* AlV2C (space group P63/mmc), one H atom captured by the V monovacancy: PBEsol on rescaled r2SCAN geometries (remark: not checked against measurements) log10 of the vacancies per host atom needed to trap half of the H (100 °C) -10.6, log10 of the vacancies per host atom needed to trap half of the H (400 °C) -6.1, log10 of the vacancies per host atom needed to trap half of the H (800 °C) -4.0
* IrO2 (space group P42/mnm), one H atom captured by the Ir monovacancy: r2SCAN+rVV10 on rescaled r2SCAN geometries (remark: not checked against measurements) log10 of the vacancies per host atom needed to trap half of the H (100 °C) -27.0, log10 of the vacancies per host atom needed to trap half of the H (400 °C) -15.3, log10 of the vacancies per host atom needed to trap half of the H (800 °C) -9.9